low-density a-InGaZnO$_{4}$ (ρ = 5.24 g/cm³), In atom (bonded to 4 O; 2.18 Å from the defect) at an O vacancy (charge 0; the missing O was bonded to 1 In, 1 Ga and 1 Zn; nearest metals Ga at 1.4 Å, Zn at 1.8 Å, In at 2.2 Å, Zn at 3.0 Å and In at 3.5 Å)
functional: r2SCAN
remark: not checked against measurements; a learned potential made the glass; with the core hole its sign may differ
initial-state In 1s binding-energy shift (relative to its element's mean in the defect-free film): 0.21 eV
initial-state In 1s binding-energy shift (relative to the same atom without the defect): 0.13 eV